DFT results

In$_2$Ga$_3$P$_4$Sb in R3m (-1.6% biaxial strain in the (0001) plane) was studied in HSE, where its V/N equals 24 Å³ per atom.
CuSnBi in F$\bar{4}$3m (at 3 GPa) was studied in r²SCAN (remark: without LO-TO splitting), where its highest-frequency Γ mode without LO–TO splitting equals 118 cm^-1.
Within GGA-PBEsol, SrAgLiSi$_2$ in I$\bar{4}$m2 is found to have a C33 of 111.8 GPa, a C44 of 50.97 GPa, an isotropically averaged Drude plasma energy of 4.722 eV, a ħω_p,ab of 4.425 eV, a c-axis unscreened plasma energy of 5.266 eV and a direction-averaged ρλ of 15.69 10⁻¹⁶ Ω m².
Within r²SCAN+D3(BJ), CdAt$_2$ in R$\bar{3}$m (remark: without LO-TO splitting) is found to have a highest-frequency Γ mode without LO–TO splitting of 122 cm^-1.
Cd$_2$PbS$_3$ in P6$_3$mc was studied in GGA-PBEsol (remark: without LO-TO splitting), where its highest-frequency Γ mode without LO–TO splitting equals 295 cm^-1.
Sr$_2$MnTeO$_6$ in Fm$\bar{3}$m was studied in GGA-PBEsol (remark: not the ground state), where its K$_0$ equals 140 GPa.
Within r²SCAN+rVV10, Sr$_2$Fe$_2$OS$_2$Cl$_2$ in I4/mmm (+1% uniaxial strain along [001]) is found to have a near-Fermi-level density of states (DOS, window half-width ≈ 0.2 eV) of 0.319 states/eV per atom, a spin polarization near the Fermi level of -99.88 % and a largest on-site spin moment of 3.575 Bohr magnetons.
Al4SiC4 in P63mc (+2.25% uniaxial strain along [11-20], other dimensions held) was studied in DFT-LDA, where its strain-induced change in total energy equals 6.271 meV per atom and its longitudinal stress in uniaxial tension (+) or compression (−) equals 8.066 GPa.
Within HSE, MgCdSSe in P4/mmm is found to have a formation enthalpy of -1.0 eV/atom.
Within r²SCAN, CsCdTlCl$_6$ in P312 (remark: without LO-TO splitting) is found to have a highest-frequency Γ mode without LO–TO splitting of 247 cm^-1.
Within rVV10, Na$_2$CdSTe in P3m1 (+2.25% shear strain between [1-100] and [0001]) is found to have a strain-induced change in total energy of 0.591 meV per atom and a shear stress of 0.317 GPa.
Within GGA-PBEsol, Y$_4$ZrCu in P4/mmm (remark: without LO-TO splitting) is found to have a highest-frequency Γ mode without LO–TO splitting of 147 cm^-1.